DFT results

We ran r²SCAN on Ti3Nb2Si3C (P63/mcm) and found that its magnetic moment is 0.00 μB/atom.

We ran r²SCAN on NaIn4Pb3 (P-6m2) and found that its magnetic moment is 0.00 μB/atom.

We ran GGA-PBEsol on SrPt3Al2 (P6/mmm) and found that its magnetic moment is 0.00 μB/atom.

When Tl2MgSiSe4 (P4/nbm) is calculated with r²SCAN+rVV10, the magnetic moment is 0.00 μB/atom.